Simulation summary

DFT (r2SCAN) predicts that the Al-C pair (Al on Cu's site and interstitial C) in Cu [Fm-3m] (108-site supercell, 1.98 Å apart, sharing 4 host neighbours, C beside 5 Cu) has a shortest carbon-copper distance of 1.89 Å.